SiO₂(101) (α-cristobalite, single SiOH: 4.9 nm⁻²), C atom (in C4H12N2Sb; bonded to 3 H and N; one of 4 alike) of the adsorbed product of the step O-H* + Sb(NMe2)3 → O-Sb(NMe2)2* + HNMe2, surface coverage 0.61 nm⁻² | r2SCAN+rVV10 (remark: the product may have lower forms) | smallest bonded C–H distance: 1.09 Å | C-H bond length (max): 1.10 Å | interatomic distance between bonded C and N atoms: 1.45 Å | vertical offset Δz from the highest non-H atom of the pre-adsorption surface: 1.7 Å
gas-phase dissociation Ge(Me-amd)2⁻ (rearranged) → Ge(Me-amd)⁻ (rearranged) + Me-amd, Me-amd: N,N'-dimethylacetamidinato | ωB97M-V//ωB97X-D3(BJ) (remark: not checked against measurements; the ion is at best metastable) | dissociation energy at 0 K: 2.26 eV
Pt(111)/w-Al₀.₆₇Sc₀.₃₃N(0001)/Pt(111) capacitor in short circuit, thickness 8 cation planes, zigzag-ordered alloy, fcc Pt electrode strained to the film, abrupt single-domain model, top-interface electrode layer adjacent to the film made entirely of Ti, polarization oriented toward the top interface | spin-polarized r2SCAN+rVV10 on geometries relaxed without spin (remark: the same calculation in HSE06 missed its lab check; an electrode reconstructed) | electron barrier Φ_e at the interface with negative bound polarization charge: 1.71 eV | electron injection barrier at the electrode to which the polarization points: 0.86 eV | Φ_p (P pointing away from the interface): 1.37 eV | hole barrier height for polarization directed toward the interface: 2.22 eV
amorphous 2:1:3 indium-gallium-zinc oxide, O atom (bonded to 1 In, 1 Ga and 2 Zn at 1.85 to 2.32 Å), melt-quench model no. 6, without defects | r²SCAN (remark: such values missed their lab check; a learned potential made the glass) | C_Q(¹⁷O): 2.73 MHz | η_Q: 0.60
Ta-doped β-Ga₂O₃ (C2/m, 4.17% of Ga sites substituted, 1.6×10²¹ cm⁻³), periodic neutral impurity centers of C_1h symmetry, 6 O in the first coordination shell, pristine r2SCAN lattice vectors, non-SOC calculation | HSE06 on r2SCAN geometries (remark: not checked against measurements) | doping-induced shift of the lowest sublevel of the split conduction band edge (majority spin): -0.653 eV | spectral weight of the lowest sublevel of the split conduction band edge (majority spin): 8 % | 2nd-lowest majority-spin CBM sublevel shift (doped minus undoped): -0.086 eV | SW of the second-lowest conduction-band-edge sublevel, majority spin: 90 %
HfO₂ on InGaZnO₄ (both amorphous), In atom (bonded to 5 O at 2.03 to 2.15 Å; 2.8 Å from the defect's centre; 4.7 Å into the amorphous InGaZnO4 from the interface) at interstitial H (charge +1; 5.8 Å into the amorphous InGaZnO4 from the interface) in a stack | r2SCAN ΔSCF on HSE06 geometries (remark: atoms' shifts narrowly missed their lab check; one small model of the interface) | E_B − ⟨E_B⟩ for In 3d (average taken inside the amorphous InGaZnO₄ without the defect): 0.55 eV
AlN(101̄0) clean surface, reaction GaCl3(g) → GaCl2* + Cl* (dissociative adsorption; GaCl2 goes to the N atom and Cl to the Al atom) at two bonded surface atoms (bare Al and bare N), A = 1.23 nm² per surface cell | r2SCAN+rVV10 (remark: this method missed its lab check on barriers; a higher saddle may lie on the way; the saddle covers only a later part of the step; the saddle covers only part of the step; the saddle may be that of another motion) | reverse reaction barrier: 0.25 eV
NH₂NH adsorbed on Ir(111) with a precoverage of 7.8 CO nm⁻², in-plane cell area 1.03 nm² | rev-vdW-DF2 (remark: this method missed its lab check on clean surfaces; the layer rearranges into a higher form than its reference, and a lower one may exist) | formation energy w.r.t. NH₃(g) + H₂(g): 0.76 eV | E_ads − E_ads(clean surface), positive if weaker: 0.42 eV
sapphire (aluminium oxide), copper–zinc complex (Cuᵢ–Zn_Al), charge +1, spin 1/2, about C1 symmetry, nucleus: O with 3 Al at 1.84 to 1.96 Å, 1 Cu at 2.09 Å and 1 Zn at 2.11 Å, 2.09 Å from the atom with the most spin | HSE | isotropic hyperfine parameter a for ¹⁷O: 4.03 MHz | ¹⁷O dipolar hyperfine coupling T (A∥ = a_iso + 2T): -0.60 MHz | e²qQ/h for ¹⁷O: 1.53 MHz | quadrupolar asymmetry parameter η_Q: 0.70 | integrated spin magnetization in the atom's Voronoi volume: -0.005 electrons | spin-up minus spin-down p occupation in the atom's PAW sphere: -0.003 electrons
protonolysis reaction IrCl₃(g) + N₂H₄(g) → Ir(NH₂NH)Cl₂(g) + HCl(g) | PBE0-D3(BJ)//ωB97X-D3(BJ) (remark: the same calculation in ωB97M-V missed its lab check on activation energies; strong spin-orbit coupling is left out) | ΔH_TS (T = 298 K, triplet, step 2/2, rel. to separated reactants): -81.0 kJ/mol
isolated slab with 5 metal-atom layers built from bulk non-polar Pbcn ZrO₂ in the (111) orientation, indexed with a = 5.0 Å, b = 5.6 Å, c = 5.2 Å, coverage of 1 HF per 48 Å² on each surface | r2SCAN+rVV10 (remark: not checked against measurements; the Pbcn crystal isn't quite a minimum; it may have no barrier to the lower form; only metastable) | tensile surface stress along the 7.22 Å in-plane lattice vector (compression negative): 4.05 N/m | surface stress τ transverse to the 7.22 Å unit-cell edge (τ > 0 tensile): 3.23 N/m | absolute in-plane shear surface stress parallel to the 7.22 Å cell edge: 1.35 N/m
CH₃OH adsorbed on Ru(0001) with a precoverage of 5.9 C₂H₅ nm⁻², in-plane cell area 1.02 nm² | rev-vdW-DF2 | net QTAIM charge on the adsorbate: -0.02 e | ΔΦ_ads: 0.00 eV | highest harmonic wavenumber of the adsorbate: 3598 cm^-1
first transition structure for scission of the Ge-Si bond of GeH₂(SiH₃)-SiH₃, a molecular model of SiGe, by the F⁻ ion in water, 4 further explicit waters, etchant at 1 mol/L, direct path with no adduct; at this point: Ge-F forms, Ge-O forms and Ge-Si breaks | B3LYP-D4/C-PCM | distance between the central Ge and the leaving Si: 4.103 Å | imaginary-mode frequency ν_i (magnitude): 88 cm^-1
oxidation of the Si-Si bond in the silicon cluster model SiH₂F-SiH₃ by H₂SO₅ in aqueous solution, 1 mol dm⁻³ preassociated etchant, 3 further water molecules treated explicitly, oxidation in more than one elementary step | r2SCAN-D4/SMD//B3LYP-D4 (remark: this method missed its lab check; the change with temperature is unreliable) | log10 of the Eyring rate constant per bond (s⁻¹) at 80 °C and 1 M preassociated etchant: 0.0 | log10 of the Eyring rate constant per bond (s⁻¹) at 130 °C and 1 M preassociated etchant: 0.5
amorphous 1:4:1 indium-gallium-zinc oxide, In atom (bonded to 5 O; to 6 O without the defect; 2.38 Å from the defect) at an O vacancy holding two H (charge +2; as one H on metal and a hydroxyl; the missing O was bonded to 1 In, 1 Ga and 2 Zn; nearest metals Zn at 1.9 Å, Zn at 2.0 Å, Ga at 2.2 Å, In at 2.4 Å and Ga at 3.5 Å) | r²SCAN (remark: not checked against measurements; a learned potential made the glass; the structure isn't a minimum in HSE06; without the cell's charged background, about 0.2 eV higher per unit of positive charge; with the core hole its sign may differ) | initial-state indium 1s core-electron binding energy minus its mean value in the film without defects: 0.28 eV | initial-state ΔBE(In 1s) vs. the same atom without the defect: 0.14 eV
HF attack on an Al(OH)₂(H₂O)-PH₂ cluster representing AlP with Al–P bond rupture in aqueous medium, explicit solvation by 3 further H2O, 1 mol dm⁻³ etchant, mechanism in which the metal first coordinates the new ligand | ωB97M-V/SMD//B3LYP-D4 (remark: this method missed its lab check; includes the metal's uptake of water; the metal may hold too few waters) | electronic energy of the pre-reaction complex with respect to the separated reactants: -68.0 kJ/mol | E_el(TS1) − E_el(separated reactants) for Al–F bond formation with 3 H transfers: -39.2 kJ/mol | electronic energy of the first intermediate (bond intact, new non-water ligand on the metal) relative to the separated reactants: -105.1 kJ/mol | electronic energy of TS2 (H transfer) relative to the separated reactants: -52.9 kJ/mol | electronic energy of IM2 (uncleaved, with a new non-water group attached to the metal) relative to the sum of the isolated reactant energies: -145.6 kJ/mol | electronic energy change from the isolated reactants to the product complex: -171.8 kJ/mol